Simulation summary

According to PBEsol on r2SCAN+rVV10 geometries, Ruddlesden-Popper Ba4Hf3O10 ((001) film at -2% biaxial strain, space group Cmce, the ideal Ruddlesden-Popper cell's axes a ≤ b) (remark: not checked against measurements) has a mean Born effective charge Z*aa of O of -2.85 e, a mean Born charge of oxygen in the b direction of -2.85 e and a ⟨Z*cc⟩ of O of -2.75 e.